{"compound": "near-interface Ge vacancy in SiO2/Si0.5Ge0.5(001) (Si0.5Ge0.5 pseudomorphic to Si)", "system": "in the Si0.5Ge0.5, 2.0 Å away from interface 2, site bonded to 1 germanium and 3 silicon atoms", "method": "r²SCAN", "remark": "one site in one model; one charge is only metastable; the defect moves or rebonds away from this site; includes a wider rearrangement of the stack; not converged with the cell's size; the same calculation in HSE06 missed its lab check", "transition level above valence band of Si0.5Ge0.5 (+1/0) [eV]": -1.03, "transition level above valence band of Si0.5Ge0.5 (0/-1) [eV]": 0.69}